{"compound": "diffusion of the W self-interstitial along the (114)[1-10] symmetric tilt grain boundary in C11b WSi2", "method": "RPBE", "remark": "not checked against measurements", "defect segregation energy with respect to bulk WSi2 (negative = bound) [eV]": -5.53}